First-principles data

With r2SCAN+rVV10 shifted to the HSE06 gap, we obtain for C4H4FN3O (space group P21/c) a principal refractive index at 589 nm (37° from a) of 1.47, an index of refraction along b at a wavelength of 589 nm of 1.96 and a n (λ = 589 nm, E at 51° to c) of 1.98.
With r2SCAN+U+rVV10 shifted to the HSE06 gap, we obtain for TlNiRhCl6 (space group P312) a refractive index at 589 nm (E ⊥ c) of 2.10 and a c-axis refractive index at 589 nm of 2.12.
With r2SCAN+U shifted to the HSE06 gap, we obtain for BiCrTeO6 (space group P-31c) a refractive index at 589 nm (E ⊥ c) of 2.23 and a c-axis refractive index at 589 nm of 2.18.
Calculations on FrNi(SeO4)2 (space group P-1) with r2SCAN+U shifted to the HSE06 gap yield a refractive index at 589 nm for light polarized at 53° to b of 1.83, a n (λ = 589 nm, E at 46° to c) of 2.21 and a principal refractive index at 589 nm (23° from a) of 2.26.